Calculated properties

rutile TiO2 with 1 Al for Ti and 1 interstitial H in 8 formula units (lowest arrangement found, (110) film clamped to the lattice of SnO2, space group P1, the ideal rutile cell's axes a ≤ b) was studied in r²SCAN+rVV10 (remark: not checked against measurements; the cell is polar, so this may be a frozen ferroelectric's response; undoped rutile TiO2 comes out much too soft; includes local shifts around the defects), where its polarization estimated from nominal ionic charges equals 17.2 μC/cm².

Within DFT (PBEsol), vacancy-mediated Cu diffusion on the Pt sublattice in Pt (space group Fm-3m) (path: the lowest for long-range travel) (remark: a rival form or path lies close; this method missed its lab check) is found to have a migration barrier at a hydrostatic volumetric strain of -1.5% of 1.409 eV, a migration barrier at a hydrostatic volumetric strain of +1.5% of 1.300 eV, a minimum hopping barrier among orientations at ε_biaxial = -2% in the (111) plane of 1.338 eV, a minimum hopping barrier among orientations at ε_biaxial = +2% in the (111) plane of 1.230 eV, an Em under [100] uniaxial stress at -1% strain (most favourable orientation) of 1.317 eV and an Em under [100] uniaxial stress at +1% strain (most favourable orientation) of 1.261 eV.

Within r2SCAN meta-GGA, a monolayer of SnSe isostructural with SnS (εxx = εyy = -4%, non-polar configuration with a and b of the polar phase) (remark: not checked against measurements) is found to have a total energy minus that of the polar form of 53.62 meV per 4-atom cell.

ZrO2 with the monoclinic P21/c structure and dual cation substitution by La (3.12%) and Ta (3.12%) (stress-free, Zr30LaTaO64 SQS supercell, one configuration) was studied in DFT (PBEsol) (remark: not checked against measurements), where its average high-frequency dielectric constant ε∞ equals 5.33.

Within r²SCAN-D4/SMD//B3LYP-D4, the aqueous cleavage of the Ti-N bond of Ti(NH2)3-NHTi(NH2)3 (a cluster model of a nitrogen-rich nitride of Ti) by water (hydrolytic cleavage in neat water with 3 additional explicit waters) (remark: this method missed its lab check; the change with temperature is unreliable; the metal has fewer neighbors than in many solids, so may react far more easily than its film; the metal may hold too few waters; ωB97M-V's barriers on metals are below measured ones; forms with a further bridge, which can be much lower, were left out) is found to have a log10 of the pseudo-first-order Eyring rate constant per bond in s⁻¹ at 80 °C in pure water of 8.3 and a log10 of the pseudo-first-order Eyring rate constant per bond in s⁻¹ at 160 °C in pure water of 9.1.

Within r²SCAN+rVV10//rev-vdW-DF2, SiH3N(CH3)2 adsorbed on Si-terminated ZrSi2(021) (axes c < a < b) (remark: the same calculation in rev-vdW-DF2 missed its lab check) is found to have a surface binding energy of the adsorbate, Eb (negative if bound) of -1.22 eV and a formation energy relative to CH4(g), NH3(g), SiH4(g) and H2(g) of 0.63 eV.

Within PBEsol + a wind-force scattering model, the jump of one solute V atom into a neighboring Au vacancy in Au (space group Fm-3m) (2.92 Å jump with fractional vector 0, 0.5, 0.5) (remark: the same calculation in r2SCAN missed its lab check; the functionals differ widely; not relaxed in its magnetic state) is found to have an electron-wind coefficient K = Z*_wind ρ for current along the jump (negative for a push along the electron flow) of -421 μΩ cm.

Within CCSD(T)//ωB97X-D3(BJ), gaseous WOS (name: oxosulfidotungsten) (remark: not checked against measurements; a ground state's spin is unsure) is found to have an ionisation energy (vertical) of 8.24 eV, an adiabatic ionization potential of 8.22 eV, a vertical first electron affinity of 2.12 eV and an adiabatic electron affinity Eea of 2.25 eV.

Interstitial F in 4H-SiC (space group P63mc) (4H polytype, charge -1, atom: Si with 1 F at 1.87 Å and 4 C at 1.91 to 1.94 Å, 1.9 Å from the defect) was studied in PBEsol ΔSCF on r²SCAN geometries (remark: such values missed their lab check; the frozen core may make Si's shifts 10 to 20% too large), where its ΔEB(Si 2p) relative to the same site in the perfect lattice equals -0.26 eV and its Si 2p core-level binding energy shift relative to the average over Si sites in the perfect crystal equals -0.24 eV.

Within RPBE on r²SCAN geometries, substitutional Ru in Nb (space group Im-3m) (remark: not checked against measurements) is found to have a dissolution energy of Ru, referenced to bulk Ru of -0.97 eV.

the CH3C(CH)C(CH)CH3/Ru(10-11) adsorption system was studied in rev-vdW-DF2, where its nearest surface Ru distance from adsorbate C equals 2.04 angstrom, its nearest surface Ru distance from adsorbate H equals 2.01 angstrom, its C–H bond length in the adsorbate equals 1.15 angstrom and its longest carbon-carbon bond length in the adsorbate equals 1.50 angstrom.

The reaction Hf(NMe2)4 → C8H23HfN4* + H* (by C-H scission; Hf(NMe2)4 = tetrakis(dimethylamido)hafnium) at a full inhibitor layer of trimethoxy(phenyl)silane (bound by SiPh(OMe)3 → SiC9H13O3* + ½ H2; 1.3 per nm²), less one molecule per cell, on bare W(110) surface (lateral cell area 1.48 nm², under 10 Pa of gas) was studied in transition-state theory on rev-vdW-DF2//r²SCAN+rVV10 (remark: not checked against measurements; with estimated vibrations), where its log10(net TOF / s⁻¹) at 150 °C, without competing reactions equals 4.1, its log10(net TOF / s⁻¹) at 250 °C, without competing reactions equals 4.1 and its log10(net TOF / s⁻¹) at 350 °C, without competing reactions equals 4.0.